DFT results

Si(100)-(2×1), with one H on each dimer atom, etch step (*Si)SiF3 + HCl(g) → *SiH + SiClF3(g) (HCl breaking the last Si-Si back bond; once the site has reacted with 2 HF), 1.18 nm² cell by r²SCAN+rVV10 => zero-point correction to the adsorption energy before reaction 0.03 eV